Calculated properties

| crystal | space group | functional | result |
|---|---|---|---|
| Cu8InSn3S12 | P1 | B3LYP | crystallographic density Dx 4.41 g/cc; energy relative to the most stable decomposition products 12 meV atom⁻¹ |
| LaAuO3 | Pbcm | r²SCAN | crystallographic density Dx 8.43 g/cc; energy relative to the most stable decomposition products -58 meV atom⁻¹; cohesive energy per atom 5.27 eV/atom |
| Sr7CaAl16Si16O64 | P-3 | r²SCAN | crystallographic density Dx 3.01 g/cc; energy relative to the most stable decomposition products 8 meV atom⁻¹; cohesive energy per atom 6.42 eV/atom |
| CoNi6Cu | R-3m | r²SCAN | crystallographic density Dx 9.25 g/cc; energy relative to the most stable decomposition products 23 meV atom⁻¹; cohesive energy per atom 4.55 eV/atom; density of states at the Fermi level 1.16 per eV per atom |
| Mg3Ag6In | P2_1/m | r²SCAN | crystallographic density Dx 7.65 g/cc; energy relative to the most stable decomposition products 15 meV atom⁻¹; cohesive energy per atom 2.62 eV/atom; density of states at the Fermi level 0.24 per eV per atom |
| Pd3S8 | R-3 | r²SCAN+rVV10 | crystallographic density Dx 4.82 g/cc; energy relative to the most stable decomposition products 34 meV atom⁻¹; cohesive energy per atom 3.70 eV/atom; density of states at the Fermi level 0.39 per eV per atom |
| ScMn6Ga2Ge4 | P-6m2 | r²SCAN | crystallographic density Dx 6.90 g/cc; energy relative to the most stable decomposition products 43 meV atom⁻¹; cohesive energy per atom 3.70 eV/atom; density of states at the Fermi level 0.55 per eV per atom |
| InGa7Ti8F48 | P-1 | r²SCAN+U | crystallographic density Dx 3.88 g/cc; energy relative to the most stable decomposition products 3 meV atom⁻¹ |